DFT results

[r2SCAN+rVV10 with HSE06 band edges] As2Se3 (C2/m, #12), point defect F(Se), at the 4i position with 3 As nearest neighbours, average bond length 2.64 Å, with elemental reservoirs (remark: not checked against measurements): defect formation energy at mid-gap = -2.15 eV, q minimizing the formation energy E_f(q) at E_F = E_g/2 above the VBM = 1 e
[PBE0-D3(BJ)] gaseous Ga(vinyl)Cl2: coordination bond length Ga-C, central atom to ligand = 1.915 Å, coordination bond length Ga-Cl, central atom to ligand = 2.124 Å, IAO charge on the central Ga = 0.84 e, q_Bader(Ga), central atom = 1.50 e
[ωB97M-V/SMD//B3LYP-D4] aqueous cleavage of the B-N bond of B(NH2)(OH)-NHB(NH2)2 (a cluster model of boron nitride) by HF with H3O⁺, explicit solvation by 3 extra waters, 1 molar etchant in preassociated form, associative channel (remark: this method missed its lab check; probably overstates the barrier, as another protonated group would leave first; rough, as its top isn't a saddle): Δ‡G at 25 °C (greatest increase from the reactants or any preceding local minimum) = 70.4 kJ/mol, log₁₀(k_TST/s⁻¹) per bond (25 °C, [preassociated etchant] = 1 M) = 0.5
[DFT (PBEsol)] Mo (Im-3m, #229), Mo interstitial at the 1/2⟨111⟩ screw dislocation, b = 1/2⟨111⟩, line direction ⟨111⟩, defect spacing of 8.1 Å along the line: core-centre distance of the minimum-energy site = 1.4 Å, percentage excess in Voronoi volume at its preferred site in the pristine core = 2.7 %
[LDA on r2SCAN+rVV10 geometries] free-standing Hf0.5Zr0.5O2 slab (parent phase: polar orthorhombic Pca21, orientation: (001), cation layers: 6), after uptake of 2 HF on each of the two surfaces of a 26 Å² cell, polar axis [001], Hf and Zr occupying alternate planes, face polarity assigned from the original cut (remark: not checked against measurements; the film left that phase as it relaxed, and what it became depends on the search): surface excess energy per unit area relative to the parent crystal and gaseous HF at 0 K, averaged over both sides = -1.293 J m-2, energy measured from the monoclinic (P21/c) bulk and a reservoir of free HF at 0 K = -311.7 meV per cation
[ωB97M-V//PBE0-D3(BJ)] gas-phase reaction [Mg(SiMe3)2]2 → 2 Mg(SiMe3)2 (remark: not checked against measurements): dissociation enthalpy (T = 298 K) = 70.0 kJ/mol, Δ_rG (298 K, 1 bar) = 15 kJ/mol, Δ_rG (500 K, 1 bar) = -26 kJ/mol, Δ_rG (700 K, 1 bar) = -66 kJ/mol
[r2SCAN+rVV10] a 3-atom Al cluster on monolayer MoS2, lowest heaped or upright form (remark: the heaped form may be barely stable, or a saddle): shortest Al-Al internuclear distance in the cluster = 2.61 Å, nearest-neighbor distance to a surface S atom = 2.36 Å, Bader charge transfer from the cluster to the support (positive when the cluster loses electrons) = 1.63 e, net Hirshfeld spin moment of the cluster = 0.3 μ_B, energy to detach the cluster from the support with its shape held frozen (positive if bound) = 1.41 eV
[PBEsol (partly with r2SCAN force constants) + T-matrix and Boltzmann transport] zinc-blende AlP (F-43m), S on P's site, charge +1, no free-carrier scattering, 1e20 defects/cm³ (remark: the same calculation in r2SCAN missed its lab check on dopants that give free carriers; the defect's scattering is probably a little low): κ_lat at 300 K with boundary scattering (L = 20 nm) = 11.5 W/(m K), κ_lat at 300 K with boundary scattering (L = 100 nm) = 27.0 W/(m K), κ_lat at 300 K with boundary scattering (L = 1000 nm) = 53.7 W/(m K)